DFT results

Task: estimate the r²SCAN result for an interstitial boron atom (Bᵢ) in platinum (No. 225) (most stable site, B next to 6 Pt) (remark: run without spin, though r2SCAN would give the crystal moments).
Answer: B vibrational energy ħω (lowest of three modes, frozen host lattice) 73 meV, intermediate ħω of the three localized B modes in a rigid host lattice 73 meV and vibrational quantum hν of B in a rigid host (stiffest of three modes) 73 meV

Q: What does r²SCAN give for B migration by the interstitial mechanism in TiAl3 (I4/mmm) (at the highest saddle for diffusion in three dimensions, B next to 5 Al and 1 Ti, host Al displaced off the lattice sites)?
A: The lower B vibrational frequency ħω normal to the jump path in a rigid host lattice is 43 meV and the higher B vibrational frequency ħω normal to the jump path in a rigid host lattice is 91 meV.

Task: estimate the r²SCAN result for interstitial boron (Bᵢ) diffusion in titanium aluminide (No. 123) (at the highest saddle for diffusion in three dimensions, B next to 3 Al and 3 Ti) (remark: run without spin, though r2SCAN would give the crystal moments).
Answer: lower B vibrational frequency ħω normal to the jump path in a rigid host lattice 53 meV and higher B vibrational frequency ħω normal to the jump path in a rigid host lattice 106 meV

Q: What does r²SCAN give for interstitial B in Al3Sc (Pm-3m) (most stable site, B next to 4 Al and 2 Sc)?
A: The B vibrational energy ħω (lowest of three modes, frozen host lattice) is 77 meV, the intermediate ħω of the three localized B modes in a rigid host lattice is 81 meV and the vibrational quantum hν of B in a rigid host (stiffest of three modes) is 81 meV.

Task: estimate the r²SCAN result for interstitial boron (Bᵢ) diffusion in titanium (No. 194) (at the highest saddle for diffusion in three dimensions, B next to 6 Ti).
Answer: lower B vibrational frequency ħω normal to the jump path in a rigid host lattice 52 meV and higher B vibrational frequency ħω normal to the jump path in a rigid host lattice 85 meV

Q: What does r²SCAN give for an interstitial boron atom (Bᵢ) in titanium nitride (No. 225) (another low site, B next to 4 N, 1.84 Å from the nearest ideal N site)?
A: The B vibrational energy ħω (lowest of three modes, frozen host lattice) is 81 meV, the intermediate ħω of the three localized B modes in a rigid host lattice is 81 meV and the vibrational quantum hν of B in a rigid host (stiffest of three modes) is 81 meV.

Task: estimate the r²SCAN result for B trapped at a vacancy of Al in CoAl (Pm-3m) (B next to 8 Co and 6 Al) (remark: run without spin, though r2SCAN would give the crystal moments).
Answer: B vibrational energy ħω (lowest of three modes, frozen host lattice) 24 meV, intermediate ħω of the three localized B modes in a rigid host lattice 24 meV and vibrational quantum hν of B in a rigid host (stiffest of three modes) 24 meV